DFT results

r2SCAN molecular dynamics run on bare wurtzite ZnO(10-10), recoil ejection of O from the surface, O atom 0.99 Å below the topmost atom, with 4 O-Zn bonds to the surface, 8.016 eV recoil along the outward surface normal, 1.34 nm² cell, 0 K, single trajectory finished: restoring force F acting on the recoiling O atom at 57.2 fs = 0.83 eV/Å, restoring force F acting on the recoiling O atom at 74.89 fs = 0.41 eV/Å
r2SCAN molecular dynamics run on initially bare TiN(100), with N replaced by 2 O at 8.4 per nm², recoil ejection of O from the surface, O atom 0.21 Å below the topmost atom, with 3 O-Ti bonds to the surface, 11.51 eV recoil along the outward surface normal, 0.71 nm² cell, 0 K, single trajectory finished: restoring force F acting on the recoiling O atom at 48.95 fs = 0.89 eV/Å, restoring force F acting on the recoiling O atom at 63.02 fs = 0.32 eV/Å
r2SCAN molecular dynamics run on O/Ge(100) at a coverage of 3.1 nm⁻² (substrate initially bare with p(2×2) buckled dimers), recoil ejection of O from the surface, O atom 0.13 Å below the topmost atom, with 2 O-Ge bonds to the surface, 7.963 eV recoil along the outward surface normal, 1.28 nm² cell, 0 K, single trajectory finished: restoring force F acting on the recoiling O atom at 66.34 fs = 0.43 eV/Å, restoring force F acting on the recoiling O atom at 86.48 fs = 0.17 eV/Å